compound; case; theory; remark; conduction band edge of the slab's upper half on the absolute (vacuum) scale [eV]
restructured amorphous Al2O3 surface bearing OH groups following uptake of 0.9 HCl per nm²; 1.11 nm² slab cell; HSE06//r2SCAN+rVV10; "a rebuilt layer, which a real surface needn't reach; one patch of a glass that a learned potential made"; -1.56
restructured bare β-Si3N4(0001) after 2 N → 3 O substitution at 5.3 nm⁻²; 1.50 nm² slab cell; HSE06//r2SCAN+rVV10; "a rebuilt layer, which a real surface needn't reach; the slab may be too thin"; -2.04